DFT results

Task: estimate the DFT-PBEsol result for Ti4NiGaN2 (P-6m2) (-1.5% uniaxial strain along [1-100], other dimensions held).
Answer: density of states within about 0.2 eV of the Fermi energy 0.694 states/eV per atom, strain energy per atom 2.943 meV per atom and stress along the uniaxial loading direction (positive for tension) -4.929 GPa